Computed values

clean Ru(0001), surface Ru atom (bonded to 9 Ru, and to C of the adsorbate; level with the adsorbate-free surface's top heavy atom) beside intact adsorbed ZrCp(NMe2)3, surface concentration Γ = 0.99 nm⁻² by RPBE ΔSCF on r2SCAN+rVV10 geometries (remark: its lab check passed, but had no case like this; partly dissociated, with a bond stretched by over 18%) => Ru 3d5/2 core-level binding energy relative to E_F (calibrated against one experimental peak) 279.59 eV, Ru 3d5/2 BE shift from the substrate signal -0.41 eV